Simulation summary

Compound & Symmetry & Case & Theory & Remark & Result \\
\hline
α-cristobalite SiO$_2$(101) surface with 4.9 single silanol groups per nm² & - & band of the antisymmetric N-C stretch of CH3 bonded to N (mixed with the rock of CH3 bonded to N; skeletal bend at Si bonded to C, two N and O; the lower in wavenumber of 2 such; one mode per cell) at the reacting site after the step O-H* + SiMe2(NMe2)2 → O-SiMe(NMe2)2* + CH4, 1.6 nm² cell & rev-vdW-DF2 & such values missed their lab check in r2SCAN+rVV10; the product may have lower forms & vibrational frequency in the harmonic approximation 1127 cm⁻¹ \\
diamond cubic Si & Fd-3m & Au on Si's site next to interstitial F, charge 0, C1 symmetry, local vibrational mode: the only one found about its light atoms, mainly a stretch of Si-F & RPBE at r²SCAN's lattice & the ground state's spin is unsure; further local modes may be missing & vibrational wavenumber in the harmonic approximation using a cell with 64 sites and a single k point 764 cm⁻¹ \\